a-Si3N4 with 4.3 NH2/nm² and 4.3 NH/nm², reaction [C4H10O3Si]H* + HfCl4 → [C4H10O3Si]HfCl3* + HCl at a full inhibitor layer of butyltrihydroxysilane (bound by Si(nBu)(OH)3 + NH2* → SiC4H11O3* + NH3; 3.4 per nm²), lateral cell area 1.16 nm², under 10 Pa of gas by transition-state theory on r2SCAN+rVV10 (remark: not checked against measurements; from a constrained structure, not a true saddle; its edge-sharing tetrahedra may be unusually reactive; one patch of a glass that a learned potential made; the slab has a lower form; the top may be a constrained point on the way into the layer; with estimated vibrations) -> k_B T² d ln k/dT for the reaction from the adsorbed state at 250 °C 0.71 eV, lg(A/s⁻¹) for the forward reaction of the adsorbed reactant, T = 250 °C 14.4, log10 of the surface reaction rate constant relative to the adsorbed state, k in s⁻¹, T = 250 °C 7.5, log10 of the reactive uptake coefficient at 250 °C -1.1
gas-phase ion-pair formation e⁻ + CH2NHMe → CH2=NH⁺ + CH3⁻ + e⁻, parent molecule: methylaminomethyl radical by PBE0-D3(BJ)//ωB97X-D3(BJ) (remark: not checked against measurements) -> thermodynamic threshold (T = 0 K) 10.82 eV
a-In–Ga–Zn–O with cation ratio In:Ga:Zn = 4:1:1, O atom (bonded to 3 In and 1 Ga at 1.88 to 2.58 Å), melt-quench model no. 3, without defects by DFT-r2SCAN (remark: such values missed their lab check; a learned potential made the glass) -> ¹⁷O NMR quadrupolar coupling parameter C_Q -3.59 MHz, EFG asymmetry parameter η 0.38
pristine p(2×2)-reconstructed Si(100) with buckled dimers, C atom (bonded to 2 H, O and C; C-O 1.44 Å, C-C 1.51 Å; one of 3 alike) of intact adsorbed Si(OEt)4, surface coverage 0.85 nm⁻² by PBEsol ΔSCF on r2SCAN+rVV10 geometries (remark: its lab check passed, but had no case like this; at best metastable, as a reacted form is lower) -> E_B(C 1s) (adsorbate-free surface E_vac = 0, calibrated to one experimental line) 292.04 eV
clean TiN(100) surface, reaction aniline → C6H6N* + H* (by C-H scission, on the surface's metal atoms), supercell area of 1.16 nm² by r2SCAN+rVV10 -> d_TS(C–H) of the bond cleaved in the reaction 1.63 Å, lower bound on the imaginary frequency of the transition state 794 cm⁻¹, ZPE correction to the transition-state energy, relative to the separated reactants -0.16 eV
a shorted capacitor of tetragonal (P4mm) PbZr0.5Ti0.5O3 (001) between SrO-ended SrMoO3(001) electrodes, 17 cation planes thick, ending in (Zr,Ti)O2, ordered alloy, cubic perovskite SrMoO3 strained to fit the film, abrupt single-domain model by r2SCAN+rVV10 (remark: not checked against measurements; carriers spilled into the film in r2SCAN+rVV10, so barriers and fields reflect a pinned band edge, not the interface) -> P_z(film center)/P_z(bulk) 83 %
4H-SiC (P63mc), Ta on Si's site, 4H polytype, quasi-cubic (k) Si site, charge +1, no free-carrier scattering, 1e20 defects/cm³, averaged over directions by HSE06 (partly with r2SCAN force constants) + T-matrix and Boltzmann transport (remark: the same calculation in r2SCAN missed its lab check on dopants that give free carriers; from a small supercell, whose images affect the defect strongly) -> LTC at room temperature with the defect modelled solely by its mass difference ΔM 149 W/(m K)
reaction AlH(Cp)* → AlH* + (Cp)* on Al/Co-terminated CoAl(110) by rev-vdW-DF2 -> transition-state Al–C bond length for the bond being broken 2.93 Å, imaginary frequency of the transition state (magnitude, rigid slab) 106 cm⁻¹, net Bader charge of the adsorbate at the transition state -0.26 e, change in forward activation energy on including zero-point energy -0.02 eV
hydrogenated amorphous silicon (a-Si:H) containing 10% hydrogen (H12Si108 supercell), one CO molecule, most stable site in a single supercell, center 2.63 Å from the nearest unperturbed host atom, shortest guest–host distance d(O–H) = 2.65 Å by r2SCAN on r2SCAN+rVV10 geometries (remark: not checked against measurements; a learned potential made the glass; for the intact gas, which may also react with the glass) -> insertion energy (from the gas phase, negative when bound) -0.07 eV
isolated neutral As–Pd atom pair, most stable electronic state found by scalar-relativistic r2SCAN -> energy gap between the two lowest electronic configurations found at 2.2 Å 0.24 eV
C6H6/Ru(10-11), A = 1.59 nm² by RPBE//rev-vdW-DF2 (remark: not checked against measurements; a forced packing, past saturation) -> integral adsorption energy per adsorbate at 3.2 nm⁻² (negative if bound) 0.33 eV
O vacancy near the interface of SiO2 on the polar faces of GaN, 0.7 Å into the amorphous SiO2 from interface 1, the Ga face, (0001), of GaN against SiO2, total charge +2, reaction: H in the O vacancy + H on a nearby anion → the vacancy + H2 by HSE06 + transition-state theory with a kT/h prefactor (remark: one path at one site in one model; the reactants have a lower arrangement; not checked against measurements) -> order of magnitude, log10(k/s⁻¹), of the forward rate with zero-point vibrational energy correction at 125 °C -6.4, order of magnitude, log10(k/s⁻¹), of the forward rate with zero-point vibrational energy correction at 400 °C 1.7
SiFI* dissociation to SiI* + F* on Si-terminated PtSi(011) (cell axes ordered b < a < c) by RPBE//rev-vdW-DF2 -> transition-state energy relative to the adsorbed reactant 0.70 eV
gallium(III) arsenide (GaAs), vacancy on the gallium sublattice (V_Ga), charge -2, spin 1/2, about C3v symmetry, nucleus: As with 3 Ga at 2.43 to 2.44 Å, 3.7 Å from the atom with the most spin, mean of 3 alike by PBEsol on HSE06 geometries (remark: sensitive to the k-mesh) -> ⁷⁵As nuclear quadrupole coupling constant -39.4 MHz, local spin population from Voronoi analysis 0.034 electrons
gaseous RhClF5 by ωB97M-V//ωB97X-D3(BJ) (remark: the doublet is spin-contaminated, so the true gap may be twice this) -> energy of the doublet relative to the quartet 2.3 kJ/mol
amorphous SiO2 with 4.1×10¹⁴ OH/cm², reaction O-H* + Hf(NMe2)4 → O-Hf(NMe2)3* + HNMe2 (Hf(NMe2)4 = tetrakis(dimethylamido)hafnium) at a full inhibitor layer of 1,3-diisopropylimidazol-2-ylidene (bound by IiPr + H* → C9H17N2*; 0.7 per nm²), supercell area of 1.45 nm² by ωB97M-V//r2SCAN+rVV10 (remark: not checked against measurements; from a constrained structure, not a true saddle; one patch of a glass that a learned potential made; the slab has a lower form) -> apparent activation energy relative to the separated reactants -1.08 eV, activation energy E_a referenced to the adsorbed state 0.47 eV